Computed values

When the etch step (*O)SiF3 + FNO(g) → *ONO + SiF4(g) (FNO breaking the last Si-O back bond; once the site has reacted with 1 HF) on α-quartz SiO2(0001) slab at a geminal hydroxyl coverage of 9.7 OH/nm² (1.44 nm² surface cell) is calculated with r2SCAN+rVV10, the zero-point correction to the activation barrier (from an intermediate) is -0.01 eV, the zero-point correction to the transition-state energy (relative to the separated reactants) is 0.05 eV, the zero-point correction to the adsorption energy before reaction is 0.03 eV and the zero-point correction to the reaction energy (from the separated reactants to the separated products) is 0.01 eV.
When the reaction N-Zr(NMe2)3* + NH3 + NH3 → N-Zr(NH2)(NMe2)2* + HNMe2 + NH3 (co-reactant's ligand exchange; following N-H* + Zr(NMe2)4 → N-Zr(NMe2)3* + HNMe2; the grafted Zr is bonded to one NH and one NH2 of the surface) on β-Si3N4(0001) surface with 6.0 NH2/nm² and 6.0 NH/nm² (1.50 nm² supercell) is calculated with r2SCAN+rVV10, the zero-point correction to the activation barrier (from the adsorbed state) is -0.16 eV, the zero-point correction to the transition-state energy (relative to the separated reactants) is 0.03 eV and the zero-point correction to the reaction energy (from the separated reactants to the separated products) is 0.06 eV.
When the etch step (*Ge)GeF3 + HF(g) → *GeH + GeF4(g) (HF breaking the last Ge-Ge back bond) on Ge(111) surface with each topmost Ge atom bonded to one H atom (1.25 nm² surface cell) is calculated with r2SCAN+rVV10, the zero-point correction to the activation barrier (from the adsorbed state) is -0.14 eV, the zero-point correction to the transition-state energy (relative to the separated reactants) is -0.08 eV, the zero-point correction to the adsorption energy before reaction is 0.06 eV and the zero-point correction to the reaction energy (from the separated reactants to the separated products) is 0.00 eV.
When the reaction BCl* → B* + Cl* (decomposition of an adsorbed fragment; the group's Cl moves to a surface Ge atom that is bonded to its site) bridging neighbouring atoms of two dimers in one row (Si and Si) on otherwise clean Si0.5Ge0.5(001)-(2×1) coherently strained to Si (−2.0% strain) (2.36 nm² surface cell) is calculated with r2SCAN+rVV10 (remark: one random arrangement of the alloy; the reference surface relaxed to a lower form), the zero-point correction to the activation barrier is -0.03 eV.
When the etch step (*Si)(*SiH)Si(OH)2 + H2O(g) → (*Si)Si(OH)3 + *SiH2 (H2O breaking the Si-Si chain bond; once the site has reacted with 1 H2O) on Si(110) surface with each topmost Si atom bonded to one H atom (1.25 nm² surface cell) is calculated with r2SCAN+rVV10, the zero-point correction to the activation barrier (from the adsorbed state) is -0.15 eV, the zero-point correction to the transition-state energy (relative to the separated reactants) is -0.05 eV, the zero-point correction to the adsorption energy before reaction is 0.1 eV and the zero-point correction to the reaction energy (from the separated reactants to the product) is 0.03 eV.
We ran r2SCAN+rVV10 on the reaction NH2N(CH3)2(g) → NH2* + N(CH3)2* (dissociative adsorption; NH2 goes to the N atom and N(CH3)2 to the Ga atom) at two top atoms that face each other across a trough (bare Ga and bare N) on GaN(10-10) clean surface (1.32 nm² surface cell) and found that its zero-point correction to the activation barrier (from the adsorbed state) is -0.17 eV, its zero-point correction to the transition-state energy (relative to the separated reactants) is -0.06 eV, its zero-point correction to the adsorption energy before reaction is 0.11 eV and its zero-point correction to the reaction energy (from the separated reactants to the product) is 0.01 eV.
We ran r2SCAN+rVV10 on the reaction SiHMe3 → SiMe3* + H* (dissociative adsorption) on bare Cu(111) surface (0.88 nm² surface cell) and found that its zero-point correction to the activation barrier (from the adsorbed state) is -0.05 eV, its zero-point correction to the transition-state energy (relative to the separated reactants) is -0.07 eV, its zero-point correction to the adsorption energy before reaction is -0.01 eV and its zero-point correction to the reaction energy (from the separated reactants to the product) is -0.04 eV.